Simulation summary

Crystal  Symmetry  System  Theory  Remark  Average DOS within approximately ±0.2 eV of the Fermi level [states/eV per atom]
InNTi$_2$(10$\bar{1}$0) slab  P6$_3$/mmc  5.3 Å thin film  r²SCAN  -  0.810
HfPtSe$_3$Te  Cm  2D form, 1L  LDA  -  0.254
full-Heusler MgPd$_2$Sb(110) slab  -  4.6 Å thin film  GGA-PBEsol  -  0.408
HfInIr$_2$(100) slab  I4/mmm  8.6 Å thin film  rev-vdW-DF2  -  0.522
gold dialuminide  -  film, in (311) orientation,, ~13 Å thick, outermost Al replaced by In  HISS+SOC  -  0.376
TaSnSe2  P-6m2  (11-20) surface, 10.2 Å film  GGA-PBEsol  doubtful  0.428
In$_4$MgNi$_2$  R$\bar{3}$m  -  GGA-PBEsol  -  0.467
MgPd$_2$Sr(11$\bar{2}$0) slab  R$\bar{3}$m  6.8 Å thin film  GGA-PBEsol  -  0.515